We ran PET-OMAD-S (machine-learned potential) on Pt$_{6}$Si$_{2}$Ge in P$\bar{6}$, #174 and found that its bulk modulus is 217 GPa.

When fcc platinum is calculated with PBE, the bulk modulus is 250 GPa. When it is measured, the bulk modulus is 282.7 GPa (fcc, 298 K, derived from single-crystal elastic constants).

When rock-salt CaS in Fm-3m is calculated with PET-MAD-S 1.6+D3(BJ) (machine-learned potential), the bulk modulus is 62 GPa. When CaS (Fm-3m) is measured, the bulk modulus is 56.7 GPa (oldhamite, isothermal, high-pressure XRD).

We ran PBE on Ga$_{6}$P$_{3}$SbAs$_{2}$ in C2, #5 and found that its bulk modulus is 65 GPa.

We ran MACE-MPA-0 (machine-learned potential) on L12 AuAg$_{3}$ and found that its bulk modulus is 92 GPa.

When SrCa3Al6O13 in R3m is calculated with rigid-ion Morse (force field), the bulk modulus is 93 GPa.

When Sn$_{3}$Si in Fmm2, #42 is calculated with GFN1-xTB (tight binding), the bulk modulus is 57 GPa.

We ran MACE-MPA-0 (machine-learned potential) on AuNa$_{3}$O in Pm$\bar{3}$m, #221 and found that its bulk modulus is 35 GPa.

We ran SevenNet-l3i5 (machine-learned potential) on TaWGeSi3 in Amm2 and found that its bulk modulus is 202 GPa.

When ZnMgSe$_{2}$ in P6$_{3}$mc, #186 is calculated with PBE, the bulk modulus is 51 GPa.

When ZnCdGeSiO6 in R3 is calculated with SevenNet-0 (machine-learned potential), the bulk modulus is 118 GPa.

We ran PBEsol on ZnMgO$_{2}$ in P4/mmm, #123 and found that its bulk modulus is 166 GPa.

We ran PET-OMat-S+D3(BJ) (machine-learned potential) on BiSbSe2S in R3m and found that its bulk modulus is 33 GPa.

We ran PBE on Ga$_{3}$InP$_{2}$As$_{2}$ in Fmm2, #42 and found that its bulk modulus is 64 GPa.

We ran PET-OMAD-S (machine-learned potential) on Al$_{3}$Cu$_{2}$Ag in P2/m, #10 and found that its bulk modulus is 114 GPa.

When GeSiO$_{4}$ in Cmmm, #65 is calculated with rigid-ion Morse (force field), the bulk modulus is 295 GPa.

When V$_{2}$Hf$_{2}$CN$_{3}$ in C2/m, #12 is calculated with PET-MAD-S 1.6 (machine-learned potential), the bulk modulus is 270 GPa.

We ran BLYP+D3 on In$_{2}$SeS in R3m, #160 and found that its bulk modulus is 33 GPa.

When Cd$_{2}$GeSiO$_{6}$ in R3, #146 is calculated with SevenNet-0 (machine-learned potential), the bulk modulus is 152 GPa.

When KRbBr$_{2}$ in P4/mmm, #123 is calculated with r²SCAN, the bulk modulus is 18 GPa.

When NbZrPbSrO$_{6}$ in P2/m, #10 is calculated with MACE-MPA-0 (machine-learned potential), the bulk modulus is 143 GPa.

When half-Heusler LiCdAs in F-43m is calculated with PET-OMAD-S (machine-learned potential), the bulk modulus is 48 GPa.

When Bi$_{2}$SrO$_{6}$ in P$\bar{3}$1m, #162 is calculated with SevenNet-l3i5 (machine-learned potential), the bulk modulus is 67 GPa.

When Sn$_{8}$AuPd in C222, #21 is calculated with MACE-MPA-0 (machine-learned potential), the bulk modulus is 52 GPa.